Calculated properties

rev-vdW-DF2 gives an ultrathin sheet of ordered MoSe1.25S0.75 (Cm, #8) (1 layer) (remark: doubtful) an IP of 5.6 eV.
GGA-PBE gives the (010) surface of SnSi2Ge3 (Imm2) (18.2 Å film, hydrogen-capped) a calculated band-gap energy of 0.5 eV.